Simulation summary

adsorbate-free Rh(111), band of the Mo-Cl stretch of Cl bonded to Mo (one mode per cell) at the reacting site before the step MoO2Cl* → MoO2* + Cl* (earlier: MoO2Cl2 dissociates at its bond to Cl), computational cell 1.0 nm² in area by PBEsol → average interatomic distance in the bonds that stretch 2.252 Å
clean monoclinic HfO2(001) slab, surface O atom (bonded to 2 Hf, and to Al of the adsorbate; level with the adsorbate-free surface's top heavy atom) beside intact adsorbed AlMe3, 0.95 nm⁻² coverage by PBEsol ΔSCF on r2SCAN+rVV10 geometries (remark: its lab check passed, but had no case like this; the surface is metastable, as it has a lower form; at best metastable, as a reacted form is lower) → binding energy Eb of the oxygen 1s level with respect to the vacuum level of the surface without adsorbates (calibrated to one measured line) 536.02 eV, ΔBE(O 1s) vs. the substrate peak -0.17 eV
H interstitial in amorphous In-Ga-Mg-O (In:Ga:Mg = 1:1:1), averaged over sites by r²SCAN (remark: a learned potential made the glass; probably too shallow; leaves out levels buried in the valence band, so may be too shallow) → filled Kohn-Sham defect level of H relative to the conduction band minimum (CBM) in the -1 charge state -1.57 eV
polar o-Hf0.5Zr0.5O2 co-doped on the cation sublattice with La (6.25%) and P (6.25%), zero stress, single Hf14Zr14La2P2O64 SQS, lowest-energy unconstrained switching path found, 32 f.u. reversed by LDA (remark: not checked against measurements; the polar phase is strongly distorted; a more distorted form of the stress-free polar phase is lower; the path passes a structure below both polar states; its saddle is one of uniform reversal) → ferroelectric switching barrier 4.0 meV per formula unit
gas-phase reaction Rh(Me-amd)(CO)2 + GeH4 → RhH(Me-amd)(GeH3)(CO)2, Me-amd: N,N'-dimethylacetamidinate by ωB97X-D3(BJ) → Hirshfeld stockholder charge of the first reactant's rhodium atom 0.22 e, reacting Ge-H bond distance in reactant 2 1.53 Å, Mayer bond order (MBO) of the reactive Ge–H bond in the second reactant 0.96, Hirshfeld partial charge on the Ge atom of the second reactant 0.24 e
Al2Cu (space group I4/mcm), unsupported (100) film with a thickness of 0.8 nm, made, 8 atomic layers, Al termination on both faces, as-cut d12 = 1.09 Å to the subsurface Al layer, ordered Cl overlayer on the top face, coverage 3.5 atoms nm⁻², T = 300 K, I ∥ [001] by r²SCAN (remark: not checked against measurements) → Sharvin conductance per unit width 7.86 G₀/nm, ballistic conductance per unit area 0.762 ×10¹⁵ S/m², ballistic conductance per unit area normalised by its bulk value 0.683, fraction of bulk conductivity at the same constant scattering time 0.514, G_bal/G_bal,clean along the same crystal direction 0.930
an extra Sc atom in organosilicate glass (SiCOH) with one methyl group to three Si, mean over cells' lowest sites by r²SCAN (remark: not checked against measurements; the glass is a bond-switching model) → charge-state transition level (+/2+) referenced to the VBM 2.03 eV, charge-state transition level (0/+) referenced to the VBM 4.63 eV
MgO (space group Fm-3m), N on O's site next to a vacancy of Mg, charge 0, spin 1/2, about Cs symmetry, nucleus: Mg with 5 O at 2.03 to 2.16 Å and 1 N at 2.21 Å, 2.21 Å from the atom with the most spin, mean of 2 alike by r2SCAN on HSE06 geometries (remark: this charge is never the stable one) → ²⁵Mg nuclear quadrupole coupling constant 3.05 MHz, Voronoi atomic spin population ρ -0.003 electrons
C (space group Fd-3m), Ni(C), charge +1, spin 1/2, about C2v symmetry, nucleus: C with 3 C at 1.51 to 1.52 Å and 1 Ni at 1.78 Å, 1.78 Å from the atom with the most spin, mean of 2 alike by HSE06 → carbon-13 contact hyperfine coupling -7.33 MHz, dipolar part of the ¹³C hyperfine interaction, (A∥ − A_iso)/2 -1.61 MHz, Voronoi atomic spin population ρ -0.010 electrons, atomic s spin population ρs (PAW sphere) -0.001 electrons, net p-electron spin within the atom's projector augmented-wave sphere -0.011 electrons
amorphous-phase In2O3, In atom (bonded to 6 O; 2.94 Å from the defect) at interstitial H (charge -1; as a hydroxyl; nearest metals In at 2.5 Å, In at 2.6 Å, In at 2.8 Å, In at 2.9 Å and In at 3.3 Å) by LAK on r2SCAN geometries (remark: such values missed their lab check, which had only other elements; a learned potential made the glass; it may ionize in a larger cell; metals trap two of the electrons, and in HSE06 such forms are almost never as stable as charge +1; the sign means little, as η is near 1) → ¹¹⁵In quadrupolar coupling constant C_Q 187 MHz
diamond-cubic Ge (space group Fd-3m), Mn(Ge), charge-neutral, N↑ − N↓ = 3 by HSE06 (remark: from a small supercell, whose images affect the defect strongly) → smallest eigenvalue of the on-site force-constant matrix of Mn 7.2 eV/Å², middle eigenvalue of the on-site force-constant matrix of Mn 7.2 eV/Å², on-site IFC of Mn (stiffest axis) 9.8 eV/Å²
adsorbate-free GaAs(110), reaction AsH3(g) → AsH2* + H* (dissociative adsorption; AsH2 goes to the In atom and H to the As atom) at two bonded surface atoms (bare In and bare As), slab model with a 1.35 nm² lateral cell by r2SCAN+rVV10 (remark: not checked against measurements) → energy of adsorption before reaction, with negative values for bound states -0.63 eV, overall reaction energy, from the separated reactants to the product -0.69 eV
clean Si(111)-(2×2) adatom surface, band of the symmetric P-H stretch of PH2 bonded to Si (one mode per cell) at the reacting site after the step PH3(g) → PH2* + H* (at an adatom and the nearest rest atom (bare Si and bare Si)), computational cell 1.5 nm² in area by PBEsol (remark: not checked against measurements; the product may have lower forms) → integrated IR absorption intensity per cell, polarised along the surface normal 3.6 km/mol
bare W(110), C atom (in CO; bonded to O, and to W of the surface) of the adsorbed product of the step W(CO)5* → W(CO)4* + CO* (earlier: W(CO)6 dissociates at its bond to CO), coverage 0.88 per nm² by RPBE ΔSCF on r2SCAN+rVV10 geometries (remark: its lab check passed, but had no case like this; the product may have lower forms) → C 1s binding energy (referenced to the Fermi level, calibrated to one measured line) 285.15 eV
aqueous [Sn(CH2N5)(CH3N5)(OH)], trigonal pyramidal, singlet, ligand bound by 2 ring N, protonated at ring N; ligand, in any protonation state: 5-aminotetrazolate by ωB97M-V/SMD//B3LYP-D4 with 12 explicit outer waters → Σq_IAO(outer H2O) -0.13 e
gallium substituting for hafnium near the interface of amorphous HfO2 on amorphous In3GaZn2O8, 1.9 Å into the amorphous HfO2 from interface 1, at a site bonded to 8 O, Fermi level at the VBM of amorphous In3GaZn2O8, against α-Ga and hcp Hf by r²SCAN (remark: one site in one model; not checked against measurements) → E_form(q = 0) 7.23 eV, E_form(q = -1) 7.36 eV
bare anatase TiO2(001), recoil ejection of O from the surface, kick along the outward normal to the O atom, which has 2 O-Ti bonds to the surface and lies 0.01 Å below the highest atom, 1.28 nm² cell at 0 K by r2SCAN molecular dynamics (remark: not checked against measurements; from the kinematics of one elastic head-on hit from behind, so not a sputtering threshold) → minimum He projectile energy E_min for the threshold recoil 15.5 eV, minimum Ne projectile energy E_min for the threshold recoil 10.1 eV, minimum Ar projectile energy E_min for the threshold recoil 12.1 eV, minimum Kr projectile energy E_min for the threshold recoil 18.4 eV, minimum Xe projectile energy E_min for the threshold recoil 25.6 eV, lowest primary electron energy able to impart the threshold recoil 67.8 keV
cluster of 6 Mg atoms on the bare RuO2(110) surface, minimum-energy configuration found, non-reacted with the surface by PBEsol (remark: the same calculation in r2SCAN+rVV10 missed its lab check; a larger cell may hold a lower, longer shape; rests on an intact structure that is metastable against reacting with the surface; the slab's magnetism may be an artefact) → energy gain per atom on clustering of isolated adatoms (positive if clustering is favourable) -0.10 eV, excess energy per atom relative to the bulk metal -1.19 eV, average binding energy per atom of the supported cluster, free-atom reference (positive = bound) 2.91 eV, fragmentation energy into adsorbed clusters of 4 and 2 atoms -1.19 eV, fragmentation energy into adsorbed clusters of 3 and 3 atoms -0.86 eV
the reaction Ti(CH3)Cl3* → Ti(CH2)Cl3* + H* on Al-terminated Al3Ti(110) precovered with 10.0 Cl per nm², 1.4 nm² cell by harmonic transition-state theory on RPBE//rev-vdW-DF2 (remark: the surface itself rearranges; an adsorbed state may be short-lived; the layer has a lower arrangement that the search missed; the layer rearranges into a higher form than its reference, and a lower one may exist; may include a further rebuilding of the surface; a lower path may have been missed; may be too fast, as any rise to the separated fragments isn't counted; the reactant is unbound in this method, so this means little) → log10 of the forward rate constant in s⁻¹ at 200 °C -18.9, log10 of the forward rate constant in s⁻¹ at 300 °C -13.6, log10 of the forward rate constant in s⁻¹ at 400 °C -9.9
hydroxylated α-Al2O3(0001), with 15.3 bridging OH per nm², Al atom (in C4H10AlO4; bonded to 2 O, and to 3 O of the surface) of the adsorbed product of the step O-AlMe(OiPr)* + O3 → O-Al(OiPr)(OOOMe)* (earlier: AlMe2(OiPr) monomer binds at O-H and loses Me as CH4), coverage 0.73 per nm² by r2SCAN ΔSCF on r2SCAN+rVV10 geometries (remark: its lab check passed, but had no case like this; its calibration, in a metal, may not carry over; the product may have lower forms) → binding energy Eb of the aluminum 2p3/2 level with respect to the vacuum level of the surface without adsorbates (calibrated to one measured line) 77.85 eV
Co substituting for Ni at the coincidence interface of NiAl(110) with Ta-terminated WC-type TaN(0001), one solute atom per 1.51 nm², matched at 13:20 surface cells, rotated by 16.1°, TaN strained by 1.5% and -0.6% by RPBE (remark: the same calculation in r2SCAN missed its lab check; an idealized interface, with no sites tried inside the TaN; the conductor would break within itself first) → Δ(2γ_int) per solute atom in the Rice-Wang model, solute on the TaN fracture surface (negative = embrittling) 0.76 eV
amorphous-phase Ga2O3, O vacancy holding one H (charge 0; as H on metal; the missing O was bonded to 3 Ga; nearest metals Ga at 1.8 Å, Ga at 2.3 Å, Ga at 2.8 Å, Ga at 3.1 Å and Ga at 3.6 Å) by r²SCAN (remark: not checked against measurements; a learned potential made the glass; this form is never the stable one in HSE06) → rms width of the whole ESR spectrum from In, Ga and H hyperfine coupling 150.4 mT, RMS field spread σB of the whole In, Ga and H EPR hyperfine pattern about its center of gravity (largest single-nucleus contribution excluded) 11.2 mT, spin participation ratio (as a fraction of a cell of about 180 atoms) 0.022
clean (0001) surface of the β polymorph of Si3N4, band of the umbrella of CH3 bonded to N (mixed with the antisymmetric deformation of CH3 bonded to N; one mode per cell) at the reacting site after the step SiMe3(NMe2) → SiMe3* + NMe2*, computational cell 1.5 nm² in area by PBEsol (remark: not checked against measurements; the product may have lower forms) → integrated IR absorption intensity per cell, polarised along the surface normal 1.1 km/mol
adsorbate-free Cu(111), surface Cu atom (bonded to 9 Cu, and to Al of the adsorbate; level with the adsorbate-free surface's top heavy atom; one of 2 alike) beside the adsorbed product of the step AlCl3 → AlCl2* + Cl*, 1.14 nm⁻² coverage by PBEsol ΔSCF on r2SCAN+rVV10 geometries (remark: its lab check passed, but had no case like this; the product may have lower forms) → Cu 2p3/2 binding energy (referenced to the Fermi level, calibrated to one measured line) 932.99 eV, ΔBE(Cu 2p3/2) vs. the substrate peak 0.18 eV
AlGaSb2 (space group P-4m2), B(Al), ordered alloy by DD-RSH-CAM → only thermodynamically stable charge state 0.00 e
non-crystalline In–Ga–Zn oxide with [In]:[Ga]:[Zn] = 1:4:1, Ga atom (neighbours O at 1.85, 1.87, 1.90 and 1.90 Å; nearest metal Ga at 3.08 Å), quenched sample no. 5, free of defects by r2SCAN ΔSCF (remark: not checked against measurements; a learned potential made the glass) → Ga 2p BE shift vs. mean Ga BE of the defect-free film 0.28 eV
Rh(CO)2* → Rh(CO)* + CO* on Al(CH3)-precovered (5.9 nm⁻²) Al/Rh-terminated RhAl(110), slab area 1.01 × 10⁻¹⁴ cm² per cell by harmonic transition-state theory on optB88-vdW//rev-vdW-DF2 (remark: the same calculation in rev-vdW-DF2 missed its lab check on clean surfaces' barriers; the saddle has no imaginary mode on a rigid slab) → log10 of the forward rate constant in s⁻¹ at 200 °C 6.7, log10 of the forward rate constant in s⁻¹ at 300 °C 7.8, log10 of the forward rate constant in s⁻¹ at 400 °C 8.6
bulk GaSb (F-43m) in which 1.56% of the antimony sites are occupied by selenium (impurity density 2.7×10²⁰ cm⁻³), periodic dopant array, charge state q = 0, cell fixed to the undoped r2SCAN+rVV10 lattice, no SOC by r²SCAN (remark: the same calculation in HSE06 missed its lab check) → calculated doped-minus-undoped band gap difference using the host-like band edges -0.203 eV
ZrSSe on SnS2 with the S plane at the interface (S-Zr-Se upward), sliding from AbC AbC to AbC BcA stacking, anion positions in capital letters, lowest plane first, strained to remove the lattice mismatch by optB86b-vdW (remark: not checked against measurements) → lattice parameter 3.688 Å, shift in the vacuum electrostatic potential step, Δ(V_above − V_below) 17.7 mV, switchable 2D polarisation (half the magnitude of the change in vertical dipole per unit area) 0.078 pC/m
vitreous InGaZnO4, reaction Ga-O + H2O → Ga-OH + H-O of one molecule with one Ga-O bond, for a representative 1.84 Å bond between the Ga under attack (bound to 4 O) and the leaving-group O (bound to 2 Ga and 1 Zn, at 115° and 122° to the bond) by r2SCAN+rVV10 (remark: a learned potential made the glass; the attacked bond doesn't fully break) → calculated Eg (supercell, Γ, product state) 1.49 eV
bare hexagonal La2O3(0001), Cl atom (in Cl3Si; bonded to Si, and to La of the surface; one of 3 alike) of reacted SiCl4 (split into Cl3Si (on La and O) and Cl (on La)), coverage 0.83 per nm² by r2SCAN on r2SCAN+rVV10 geometries (remark: other products may be lower; a little less sure, as it converged slowly) → Bader charge of Cl with the core hole (hole charge included) 0.02 e, number of electrons gained by the adsorbate on core-hole formation from Bader analysis, which overestimates the charge transfer 0.14
Al7ScN8 (space group Cm), Re(Al), ordered alloy, Wyckoff position 2a, coordinated by 4 N at an average distance of 1.91 Å by G₀W₀@r2SCAN + r2SCAN relaxation energies (remark: spin-orbit coupling matters here, and is left out; less sure for a partly filled d or f shell; a charge may not be stable; an unsure finite-size correction; the carriers may be the host's own; the host's gap may be too narrow; not converged with the cell's size; not checked against measurements) → charge-state transition level (3+/4+) referenced to the VBM 0.33 eV